DFT results

[optB88-vdW//r2SCAN+rVV10] amorphous HfO2 with 6.7 OH per nm², reaction O-H* + Y(MeCp)3 → O-Y(MeCp)2* + MeCpH (Y(MeCp)3 = tris(methylcyclopentadienyl)yttrium) at a full inhibitor layer of (dimethylamino)trimethylsilane (bound by SiMe3(NMe2) + H* → SiC3H9* + C2H7N; 2.5 per nm²), less one molecule per cell,, 1.19 nm² cell (remark: not checked against measurements; one patch of a glass that a learned potential made): transition-state level, with the zero of energy at the separated reactants = -0.13 eV, transition-state energy relative to the adsorbed state = 1.22 eV, ΔE‡ shift of the TS level by the inhibitor (inhibited − uninhibited, best site on each) = 1.00 eV, reaction energy from the separated reactants to the adsorbed products = -0.75 eV, ΔE_rxn (separated reactants → separated products) = -1.13 eV
[rev-vdW-DF2//r2SCAN+rVV10] bare TiN(100), reaction Ru(tmm)(CO)3 → Ru(tmm)(CO)2* + CO* (Ru(tmm)(CO)3 = tricarbonyl(trimethylenemethane)ruthenium) at a full inhibitor layer of 1-octanethiol (bound by OctSH → C8H17S* + ½ H2; 5.6 per nm²), less one molecule per cell,, 1.78 nm² cell (remark: not checked against measurements; a higher saddle may lie on the way; from a constrained structure, not a true saddle; the reference layer relaxed to a lower form): transition-state level, with the zero of energy at the separated reactants = 2.42 eV, ΔE‡ shift of the TS level by the inhibitor (inhibited − uninhibited, best site on each) = 2.72 eV
[rev-vdW-DF2//r2SCAN+rVV10] bare W(110), reaction [C4H11O3Si]H* + Hf(NMe2)4 → [C4H11O3Si]Hf(NMe2)3* + HNMe2 (Hf(NMe2)4 = tetrakis(dimethylamido)hafnium) at a full inhibitor layer of butyltrihydroxysilane (bound by Si(nBu)(OH)3 → SiC4H11O3* + ½ H2; 5.4 per nm²), 1.48 nm² cell (remark: not checked against measurements; from a constrained structure, not a true saddle): transition-state level, with the zero of energy at the separated reactants = 3.53 eV, transition-state energy relative to the adsorbed state = 4.02 eV
[HSE06-D3(BJ)//r2SCAN+rVV10] amorphous MoO3 with 4.1 OH/nm² (model of the native oxide on Mo), reaction [C5H5N]* + Ru(tmm)(CO)3 → [C5H5N]Ru(tmm)(CO)2* + CO (Ru(tmm)(CO)3 = tricarbonyl(trimethylenemethane)ruthenium) at a full inhibitor layer of pyridine (bound by pyridine → C5H4N* + H*; 2.0 per nm²), 1.46 nm² supercell (remark: not checked against measurements; a structure isn't fully relaxed; from a constrained structure, not a true saddle; one patch of a glass that a learned potential made): transition-state level, with the zero of energy at the separated reactants = 1.49 eV, transition-state energy relative to the adsorbed state = 2.44 eV
[r2SCAN+rVV10] OH-terminated wurtzite ZnO(0001) with a bridging hydroxyl density of 5.6 nm⁻², reaction HfCl4 → HfCl3* + Cl* at a full inhibitor layer of butanethiol (bound by BuSH + OH* → C4H9S* + H2O; 5.5 per nm²), less one molecule per cell,, 1.44 nm² supercell (remark: not checked against measurements; the polar slab has an unscreened field; the top may be a constrained point on the way into the layer; the top of the way in, as none of the reaction's own was located): transition-state level, with the zero of energy at the separated reactants = 0.25 eV
[r2SCAN+rVV10] clean Cu(111), reaction Cu-[C4H11Si]* + HfCl4 → Cu-HfCl3* + [C4H11Si]Cl at a full inhibitor layer of butylsilane (bound by SiH3(nBu) → SiC4H11* + ½ H2; 6.1 per nm²), less one molecule per cell,, 1.48 nm² supercell (remark: not checked against measurements; from a constrained structure, not a true saddle): transition-state level, with the zero of energy at the separated reactants = 1.98 eV, transition-state energy relative to the adsorbed state = 2.46 eV
[rev-vdW-DF2//r2SCAN+rVV10] clean Ru(0001), reaction Si(OH)(OtBu)3 → Si(OH)(OtBu)2* + OtBu* (Si(OH)(OtBu)3 = tris(tert-butoxy)(hydroxy)silane) at a full inhibitor layer of butanethiol (bound by BuSH → C4H9S* + ½ H2; 5.7 per nm²), 1.57 nm² supercell (remark: not checked against measurements; a surface atom is drawn up, over an unknown barrier; from a constrained structure, not a true saddle): transition-state level, with the zero of energy at the separated reactants = 6.81 eV, transition-state energy relative to the adsorbed state = 7.45 eV, ΔE‡ shift of the TS level by the inhibitor (inhibited − uninhibited, best site on each) = 7.72 eV
[r2SCAN+rVV10] clean Co(0001), reaction [C4H9O3P]H* + Hf(NMe2)4 → [C4H9O3P]Hf(NMe2)3* + HNMe2 (Hf(NMe2)4 = tetrakis(dimethylamido)hafnium) at a full inhibitor layer of butylphosphonic acid (bound by BuPO3H2 → PC4H10O3* + ½ H2; 5.4 per nm²), less one molecule per cell,, 1.47 nm² supercell (remark: not checked against measurements; an unconfirmed saddle): transition-state level, with the zero of energy at the separated reactants = 0.97 eV, transition-state energy relative to the adsorbed state = 1.58 eV
[r2SCAN+rVV10] La2O3(0001) (hexagonal, hydroxylated, 10.0 OH/nm²), reaction [C6H6N]* + MoO2Cl2 → Cl* + [C6H6N]MoO2Cl at a full inhibitor layer of aniline (bound by aniline + OH* → C6H6N* + H2O; 3.3 per nm²), 1.20 nm² supercell (remark: not checked against measurements; from a constrained structure, not a true saddle; the constraint may raise the top; the slab has a lower form; the surface has many forms, and lower ones may exist): transition-state level, with the zero of energy at the separated reactants = -0.39 eV, transition-state energy relative to the adsorbed state = 0.41 eV
[rev-vdW-DF2//r2SCAN+rVV10] clean Mo(110), reaction Mo(CO)6 → Mo(CO)5* + CO* at a full inhibitor layer of N,N-dimethylaniline (bound by PhNMe2 → C8H10N* + ½ H2; 2.0 per nm²), less one molecule per cell,, 1.54 nm² supercell (remark: not checked against measurements; an unconfirmed saddle): transition-state level, with the zero of energy at the separated reactants = -4.68 eV, transition-state energy relative to the adsorbed state = 0.32 eV, ΔE‡ shift of the TS level by the inhibitor (inhibited − uninhibited, best site on each) = -0.06 eV
[HSE06-D3(BJ)//r2SCAN+rVV10] a-Al2O3 slab with 7.2 surface OH per nm², reaction O-H* + MoO2Cl2 → O-MoO2Cl* + HCl at a full inhibitor layer of (dimethylamino)dimethyl(3,3,3-trifluoropropyl)silane (bound by SiMe2(C2H4CF3)(NMe2) + H* → SiC5H10F3* + C2H7N; 1.8 per nm²), 1.11 nm² supercell (remark: not checked against measurements; from a constrained structure, not a true saddle; one patch of a glass that a learned potential made; the slab has a lower form): transition-state level, with the zero of energy at the separated reactants = 0.32 eV, transition-state energy relative to the adsorbed state = 0.81 eV
[rev-vdW-DF2//r2SCAN+rVV10] amorphous SiO2 with 4.1 OH per nm², reaction O-[C3H9Si]* + Si(NCO)4 → O-Si(NCO)3* + [C3H9Si]NCO at a full inhibitor layer of (dimethylamino)trimethylsilane (bound by SiMe3(NMe2) + H* → SiC3H9* + C2H7N; 2.8 per nm²), 1.45 nm² cell (remark: not checked against measurements; an unconfirmed saddle; one patch of a glass that a learned potential made; the slab has a lower form): transition-state level, with the zero of energy at the separated reactants = 1.88 eV, transition-state energy relative to the adsorbed state = 2.48 eV
[optB88-vdW//r2SCAN+rVV10] AlN(0001), with NH2 on three in four of the top Al atoms and NH3 on the rest, carrying the product of N-H* + MoO2(acac)2 → N-MoO(OH)(acac)2*, reaction MoO(OH)(acac)2* + H2 → MoHO(OH)(acac)* + Hacac, 1.00 nm² supercell (remark: not checked against measurements; an unconfirmed saddle; the polar slab has an unscreened field; the precursor's own reaction is doubtful; the saddle covers only part of the step): transition-state level, with the zero of energy at the separated reactants = 0.80 eV
[optB88-vdW//r2SCAN+rVV10] bare cubic TaN(100), distorted, reaction Hf(NMe2)4 → Hf(NMe2)3* + NMe2* (Hf(NMe2)4 = tetrakis(dimethylamido)hafnium) at a full inhibitor layer of aniline (bound by aniline → C6H6N* + ½ H2; 3.9 per nm²), 1.54 nm² supercell (remark: not checked against measurements; a structure isn't fully relaxed; from a constrained structure, not a true saddle; its electronic state is in doubt; the ideal slab's distortion is peculiar to this cell): transition-state level, with the zero of energy at the separated reactants = 3.19 eV, transition-state energy relative to the adsorbed state = 4.16 eV, ΔE‡ shift of the TS level by the inhibitor (inhibited − uninhibited, best site on each) = 6.03 eV